Calculations on the band of the Hf-N stretch of N bonded to two C and Hf (mixed with the rock of CH3 bonded to N; symmetric N-C stretch of CH3 bonded to N; 2 modes per cell) at the reacting site after the step B-O-H* + Hf(NMe2)4 → B-O-Hf(NMe2)3* + HNMe2 (earlier: BCl3 binds at O-H and loses Cl as HCl, then H2O replaces the grafted group's Cl with OH, releasing HCl (twice)) on α-cristobalite SiO2(101) with 4.9 single silanols per nm² (1.6 nm² cell) with rev-vdW-DF2 (remark: the product may have lower forms) yield a mean length of the stretching bonds of 2.041 Å.